Calculated properties

Task: estimate the HSE06 result for a vacant As site close to the coherent, pseudomorphic In0.5Al0.5As/In0.5Ga0.5As(001) interface (3.7 Å into the In0.5Ga0.5As from interface 1, at a site bonded to 2 Ga + 2 In) (remark: one site in one model; one charge is only metastable; the defect moves or rebonds away from this site; not converged with the cell's size; this method missed its lab check).
Answer: transition level above valence band of In0.5Ga0.5As (-1/-3) 1.08 eV, transition level below conduction band of In0.5Ga0.5As (-1/-3) -0.57 eV, transition level above valence band of In0.5Al0.5As (-1/-3) 1.31 eV, transition level below conduction band of In0.5Al0.5As (-1/-3) 0.03 eV, transition level above valence band of In0.5Ga0.5As (-2/-3) 0.99 eV and transition level below conduction band of In0.5Ga0.5As (-2/-3) -0.48 eV

Q: What does ωB97M-V/SMD//B3LYP-D4 give for the aqueous cleavage of the Ga-O bond of Ga(OH)2(H2O)-OZn(OH)(H2O)2 (a cluster model of an oxide of In, Ga, Zn or Sn, such as IGZO or ITO) by HF with H3O⁺ (3 further explicit waters, etchant at 1 mol/L, its parts already together, a path on which the metal first binds the new group) (remark: this method missed its lab check; the metal has fewer neighbors than in many solids, so may react far more easily than its film; the metal may hold too few waters; ωB97M-V's barriers on metals are below measured ones; forms with a further bridge, which can be much lower, were left out)?
A: The Gibbs energy barrier at 25 °C (largest rise from the reactants or any minimum reached first) is 53.6 kJ/mol and the log10 of the Eyring rate per bond in s⁻¹ (25 °C, 1 mol/L of preassociated etchant) is 3.4.

Q: What does HSE06-D3(BJ)//r2SCAN+rVV10 with a CCSD(T) cluster correction give for the etch step (*O)SiCl3 + HCl(g) + H2O(g) → *OH + H2O(g) + SiCl4(g) (HCl breaking the last Si-O back bond, with H2O as the proton's relay; once the site has reacted with 2 HCl) on α-cristobalite SiO2(101) with 4.9 Cl per nm² (1.63 nm² cell) (remark: r2SCAN+rVV10 missed its lab check on barriers)?
A: The activation barrier (from the adsorbed state) is 1.81 eV, the transition-state energy (relative to the separated reactants) is 1.26 eV, the reverse barrier (from the adsorbed products) is 1.78 eV and the overall barrier (largest rise from any state to a later one, desorption included) is 1.81 eV.

Q: What does r2SCAN give for H at an interstitial site in amorphous Ga-Sn oxide (Ga:Sn = 1:1 at. ratio) (charge -1, with H bonded to Ga at 1.57 Å, Sn at 1.98 Å, and 2.40 Å from the nearest O) (remark: a learned potential made the glass; this method's wavenumbers just missed their lab check)?
A: The highest harmonic wavenumber of H is 1922 cm-1 and the Bader charge of H is -0.42 e.